r2SCAN+rVV10 run on rutile-type TiO2 with 1 substitutional Al on the Ti sublattice and 1 interstitial H per 8-formula-unit cell, film orientation: (101), in-plane lattice: clamped to IrO2, space group: P1, configuration: lowest in energy found (remark: not checked against measurements; for one orientation of the dopants; the film keeps a shear from its dopants' order) finished: strain applied to the film plane via the basal-plane lattice parameter (tension positive) = -2.29 %, in-plane strain εc imposed through lattice constant c (tensile > 0) = 7.42 %